Simulation summary

Q: What does r2SCAN meta-GGA give for AgAl(SO4)2 [C2/m]?
A: The effective hole mass 18° away from the [101] direction is 3.2 m0, the hole effective mass along the b axis is 8.0 m0 and the effective hole mass 12° away from the [10−1] direction is 11 m0.

Task: estimate the r2SCAN+rVV10 result for C11H10N2O2 [Cc, #9].
Answer: hole eff. mass (12° from a) 8.0 m0, hole effective mass along the b axis 14 m0 and hole effective mass at 12° from the c* axis 41 m0

Task: estimate the r2SCAN meta-GGA result for CuCaF6 [P-1, #2].
Answer: effective hole mass 16° away from the [111] direction 3.5 m0, effective hole mass 9° away from the [01−1] direction 13 m0 and effective hole mass 17° away from the [1−10] direction 32 m0

Task: estimate the r2SCAN+rVV10 result for Na2BaOTe [P4/mmm].
Answer: effective hole mass along the crystallographic c axis 0.29 m0

Q: What does r2SCAN meta-GGA give for FeCuKSe2 [I-4m2, #119]?
A: The effective mass of holes in the a–b plane is 4.2 m0 and the effective hole mass along the crystallographic c axis is 7.4 m0.

Q: What does r2SCAN meta-GGA give for InBaCsF6 [Imma, #74]?
A: The hole effective mass along the b axis is 1.6 m0.

Task: estimate the r2SCAN meta-GGA result for CdBeGe2P4 [I-4, #82].
Answer: effective mass of holes in the a–b plane 0.37 m0 and effective hole mass along the crystallographic c axis 0.42 m0

Q: What does r2SCAN+rVV10 give for Fr4O5At [I4, #79]?
A: The effective mass of holes in the a–b plane is 12 m0 and the effective hole mass along the crystallographic c axis is 21 m0.

Q: What does r2SCAN+U give for Mg9V10O24 [P-1]?
A: The hole effective mass along [1−10] is 4.0 m0.

Q: What does r2SCAN meta-GGA give for LiErF4 [I41/a]?
A: The effective mass of holes in the a–b plane is 16 m0 and the effective hole mass along the crystallographic c axis is 5.5 m0.

Q: What does r2SCAN+rVV10 give for Np2CeTl2S6 [C2/m, #12]?
A: The hole effective mass along [100] is 2.9 m0, the hole effective mass along the b axis is 6.4 m0 and the hole effective mass mh* normal to the (001) plane is 12 m0.

Task: estimate the r2SCAN+U result for Ba2YMoO6 [P21/c].
Answer: hole effective mass mh* normal to the (001) plane 1.8 m0, hole effective mass along the b axis 6.8 m0 and hole effective mass along [100] 9.3 m0